InScN$_2$ (space group P$\bar{3}$m1, #164), P-3m1 order with 50% unlike pairs / r²SCAN+rVV10 / average volume per atom: 14 Å³/atom
RbLiGeF6 (space group P312), +2% biaxial strain in the (11-20) plane / HSE / average volume per atom: 16 Å³/atom
CuAuAl$_2$Se$_4$ (space group I$\bar{4}$, #82), at 1 GPa / HSE / dilatation ΔV/V: -1.450 %
RhAlCu$_2$ (space group Pmm2, #25) / r²SCAN / average volume per atom: 13 Å³/atom